DFT results

Task: estimate the one-shot HSE06 on r2SCAN+rVV10 orbitals and geometries result for a free-standing (-111) film of 6 cation layers cut from monoclinic (P21/c) ZrO2 (with 2 H2O taken up on each face, doped with 1 La for Zr and 1 interstitial H per 44 Å² cell, dopants in the second cation layer) (remark: not checked against measurements).
Answer: energy of solution of hexagonal La2O3 with uptake of H2O and formation of monoclinic ZrO2 0.751 eV per La

Q: What does PBEsol on r2SCAN+rVV10 geometries give for a vacuum-separated HfO2 (001) slab containing 6 cation planes and constructed from the antipolar orthorhombic structure (space group Pbca) (indexed on a 10.0 × 5.2 × 5.0 Å cell, bare, doped with 2 La for Hf and 1 O vacancy per 52 Å² cell, dopants in the middle layers) (remark: not checked against measurements)?
A: The solution energy (hexagonal La2O3 consumed, monoclinic HfO2 formed) is 0.559 eV per La and the magnitude of the dopant-induced change in the vacuum potential step across the slab is 0.08 eV.

Task: estimate the LDA on r2SCAN+rVV10 geometries result for a freestanding Hf0.5Zr0.5O2 membrane with (101) faces and 6 cation layers, derived from the tetragonal P42/nmc polymorph (indexed on a 3.6 × 3.6 × 5.2 Å cell, Hf and Zr in alternate planes, 1×2 cell, bare, doped with 2 La for Hf and 1 O vacancy per 90 Å² cell, dopants in the middle layers) (remark: not checked against measurements; the doped film is only metastable).
Answer: solution energy (hexagonal La2O3 consumed, monoclinic HfO2 formed) 0.176 eV per La

Task: estimate the one-shot HSE06 on r2SCAN+rVV10 orbitals and geometries result for a free-standing (0001) film of 7 cation layers cut from wurtzite (P63mc) AlN (2×2 cell, with 3 × (OH⁻ added on the positive face and H⁺ added on the negative face), doped with 1 La for Al per 33 Å² cell, dopants in the outermost cation layer at the polarization's negative face) (remark: not checked against measurements; includes a lasting rearrangement of the host).
Answer: solution energy (taking up rock-salt LaN and giving off wurtzite AlN) 1.559 eV per La